Relaxed structures from a DFT study of C on O's site next to Mg on Al's site in Al2O3 (R-3c)

They can include metastable forms and reference structures, such as a clean host or a free molecule. Learned potentials proposed many of the starting structures, and made any amorphous part.

A periodic cell (Al75CMgO113, charge -1, net moment 2 μB), relaxed in r2SCAN:
190
Lattice="4.7594 10.9914 -4.332 7.1392 -9.6175 -4.332 -11.8986 -1.3739 -4.332" pbc="T T T"
O -0.733 -1.487 -11.914
O 1.635 0.113 -11.929
O -0.907 1.389 -11.905
Al -0.005 -0.006 -11.077
Al -0.008 -2.752 -10.591
Al -2.349 1.39 -10.584
Al 2.361 1.384 -10.599
O 0.912 -4.133 -9.75
O 3.077 -2.876 -9.762
O 0.714 -1.266 -9.751
O 5.337 -1.262 -9.849
O 3.226 0.006 -9.763
O 5.453 1.282 -9.803
O 3.104 2.865 -9.757
O 0.92 4.121 -9.751
O -1.655 5.388 -9.75
O -1.646 -5.392 -9.743
O -3.82 -4.125 -9.72
O -1.629 -2.866 -9.714
O -3.99 -1.248 -9.659
O -1.45 0.006 -9.733
O -3.999 1.282 -9.722
O 0.719 1.269 -9.748
O -1.645 2.87 -9.741
O -3.838 4.124 -9.745
Mg 7.1 -1.403 -9.019
Al -4.76 -5.492 -8.904
Al -0.002 -5.501 -8.902
Al -2.354 -1.376 -8.877
Al 2.346 -1.396 -8.913
Al 4.761 2.733 -8.906
Al -4.758 2.754 -8.896
Al 0.003 2.755 -8.9
Al -2.39 6.876 -8.916
Al 4.657 -0.038 -8.513
Al -4.757 -8.237 -8.426
Al -2.377 -4.123 -8.413
Al 2.377 -4.128 -8.422
Al -4.745 -0.008 -8.379
Al -0.003 0.009 -8.421
Al 9.483 -0.01 -8.413
Al -2.378 4.126 -8.42
Al 2.387 4.113 -8.428
Al -4.781 8.241 -8.441
O -0.935 -9.624 -7.6
O -3.109 -8.35 -7.585
O -5.486 -6.756 -7.578
O -0.727 -6.764 -7.581
O -3.299 -5.498 -7.575
O 1.458 -5.5 -7.579
O -5.486 -4.232 -7.575
O -0.73 -4.243 -7.571
O 4.025 -4.232 -7.577
O 1.622 -2.653 -7.587
O -3.096 -2.642 -7.554
O -5.68 -1.376 -7.561
O -0.918 -1.369 -7.568
O 3.773 -1.409 -7.6
O 1.631 -0.114 -7.577
O -5.478 1.488 -7.564
O -0.732 1.49 -7.575
O 3.992 1.505 -7.606
O 8.83 1.512 -7.556
O 1.453 2.746 -7.586
O -3.298 2.756 -7.574
O 6.226 2.762 -7.562
O -5.491 4.008 -7.58
O -0.73 4.012 -7.581
O 4.034 4.013 -7.584
O 8.796 4.022 -7.577
O -7.865 5.598 -7.578
O -3.122 5.603 -7.587
O 1.661 5.591 -7.607
O -5.691 6.866 -7.587
O -0.928 6.859 -7.593
O -3.141 8.126 -7.639
O 6.408 -2.672 -7.522
O 8.648 -1.362 -7.511
O -3.097 -0.103 -7.545
C 6.284 -0.023 -7.528
Al -2.396 9.596 -6.78
Al -7.14 -6.86 -6.74
Al -2.377 -6.868 -6.739
Al 2.384 -6.87 -6.735
Al -4.754 -2.75 -6.731
Al -0.007 -2.755 -6.733
Al 9.527 -2.75 -6.732
Al 4.771 -2.731 -6.747
Al -7.138 1.372 -6.738
Al -2.378 1.382 -6.727
Al 2.376 1.373 -6.746
Al 7.214 1.424 -6.655
Al -4.774 5.493 -6.74
Al 0.015 5.489 -6.735
Al 4.761 5.489 -6.739
Al -4.758 -5.496 -6.255
Al 0.003 -5.501 -6.253
Al 4.761 -5.487 -6.253
Al -7.139 -1.376 -6.26
Al 2.376 -1.379 -6.265
Al -9.517 2.748 -6.26
Al 0 2.74 -6.252
Al 4.765 2.737 -6.263
Al -2.406 6.854 -6.278
Al 2.381 6.858 -6.253
Al 7.133 6.867 -6.26
Al 2.373 -9.613 -6.246
Al -2.378 -1.37 -6.238
Al 7.202 -1.361 -6.249
Al -4.758 2.747 -6.248
O 0.772 6.64 -5.454
O 3.11 -8.12 -5.41
O 0.922 -6.871 -5.411
O 5.684 -6.865 -5.413
O -1.646 -5.607 -5.42
O 3.108 -5.602 -5.414
O 7.87 -5.603 -5.414
O -8.798 -4.016 -5.433
O -4.03 -4.013 -5.412
O 0.728 -4.014 -5.411
O 5.481 -4.016 -5.393
O -6.217 -2.749 -5.419
O -1.457 -2.75 -5.405
O 3.3 -2.745 -5.414
O -8.798 -1.484 -5.432
O -4.028 -1.487 -5.408
O 0.729 -1.49 -5.412
O 5.5 -1.482 -5.404
O -6.409 0.11 -5.413
O -1.642 0.114 -5.407
O 3.115 0.109 -5.422
O -8.596 1.375 -5.417
O -3.836 1.379 -5.411
O 0.925 1.365 -5.417
O 5.689 1.409 -5.36
O -6.41 2.635 -5.412
O -1.652 2.637 -5.411
O 3.111 2.633 -5.415
O -4.032 4.229 -5.41
O 0.726 4.189 -5.408
O 5.496 4.231 -5.412
O -1.468 5.495 -5.418
O 3.313 5.482 -5.417
O 5.486 6.758 -5.415
O 3.104 8.348 -5.413
O 0.982 9.706 -5.438
Al 4.767 -8.246 -4.572
Al -2.381 -4.13 -4.567
Al 2.381 -4.118 -4.575
Al -9.519 -0.001 -4.583
Al -4.753 0 -4.565
Al 0.003 -0.003 -4.57
Al 4.771 0.003 -4.582
Al -2.375 4.13 -4.568
Al 2.373 4.117 -4.577
Al 4.744 8.244 -4.573
Al 2.382 -6.869 -4.087
Al -4.76 -2.754 -4.083
Al -0.005 -2.748 -4.085
Al 4.763 -2.746 -4.095
Al -7.137 1.37 -4.09
Al -2.375 1.38 -4.086
Al 2.385 1.372 -4.095
Al 0.006 5.52 -4.089
Al 4.757 5.49 -4.094
O 1.646 -2.859 -3.253
O -5.486 -1.263 -3.261
O 4.031 -1.263 -3.253
O -3.296 0.014 -3.266
O 1.46 -0.002 -3.254
O -5.485 1.268 -3.253
O -0.722 1.269 -3.251
O 1.652 -5.382 -3.247
O -0.919 -4.126 -3.246
O 3.835 -4.118 -3.248
O -3.11 -2.862 -3.244
O -0.731 -1.261 -3.246
O 4.031 1.261 -3.245
O -3.106 2.863 -3.244
O 1.656 2.853 -3.246
O -0.92 4.125 -3.248
O 3.843 4.116 -3.249
O 1.66 5.376 -3.242
Al -2.388 -1.357 -2.393
Al 2.382 -1.377 -2.417
Al 0.001 2.754 -2.411
Al 0.004 0.005 -1.924
O 0.919 -1.378 -1.089
O -1.617 -0.092 -1.076
O 0.735 1.493 -1.089
